Computed values

CoTa$_2$ [I4/mcm, #140] | PET-OMAD-S (machine-learned potential) | lowest optical-branch frequency at the BZ center (negative for an imaginary mode): 95.98 cm⁻¹
CaMg$_3$O$_4$ [Pmmm, #47] | r²SCAN-L | calculated smallest direct gap: 4.563 eV